First-principles data

[r2SCAN+rVV10] polar orthorhombic (Pca21) ZrO2 with Sn on 6.25% of the cation sites, (111) film at -2% biaxial strain, one quasi-random Zr30Sn2O64 cell (remark: not checked against measurements): theoretical band gap Eg (counting any defect levels) = 4.29 eV